First-principles data

crystal & symmetry & functional & undoped carriers of each sign (300 K) [per cm³] & undoped carriers of each sign (600 K) [per cm³] & undoped carriers of each sign (900 K) [per cm³] \\
\hline
CuSbF6 & Fm-3m & HSE06 + SOC & 3.4e+16 & 4.8e+18 & 3e+19 \\